DFT results

Formula	Space group	Functional	Cell volume per atom [A^3/atom]
cubic HfRhP	F-43m, cubic	SevenNet-l3i5+D3(BJ) (machine-learned potential)	17